Simulation summary

* tetragonal Ti₆CN₂ (P4₂/mnm): r²SCAN incompressibility 209 GPa
* tetragonal Mn₅B₃ (001) surface (I4/mcm): r²SCAN γ_surf 2.38 J m-2
* orthorhombic AlFeTi (Cmcm): r²SCAN net magnetic moment μ 0.37 Bohr magnetons per atom
* trigonal Sn₂AlMn₁₂Nb₃Ti₆ (P3̄m1): r²SCAN (remark: the magnetic order is undecided) maximum local magnetic moment 3.13 μB, μ0M 0.40 T, unsigned degree of spin polarisation at EF 22 %